Computed values

| crystal | functional | remark | thermochemical onset at 0 K [eV] |
|---|---|---|---|
| gas-phase ion-pair formation e⁻ + Te(OMe) → Te⁻ + OCH3⁺ (rearranged) + e⁻ | B2GP-PLYP-D3(BJ)//ωB97X-D3(BJ) | not checked against measurements | 7.46 |
| electron-impact fragmentation of LaFCl2 gas into the cation LaFCl⁺ and the atomic anion Cl⁻ | B2GP-PLYP-D3(BJ)//ωB97X-D3(BJ) | not checked against measurements | 7.60 |
| the gas-phase dissociative ionization e⁻ + IrS2 → IrS⁺ + S + 2 e⁻ | CCSD(T)//ωB97X-D3(BJ) | not checked against measurements; a large triples correction | 12.92 |
| electron-impact fragmentation of RuI(CO) gas into the cation Ru(CO)⁺ and the atomic anion I⁻ | PBE0-D3(BJ)//ωB97X-D3(BJ) | not checked against measurements; a ground state's spin is unsure | 7.13 |